Simulation summary

- Mg2SnSiN4 (I-42m), +0.5% uniaxial strain along [001]: r²SCAN median energy of optical transitions 7.669 eV, strain energy 0.133 meV/atom, uniaxial tensile stress (negative in compression) 0.860 GPa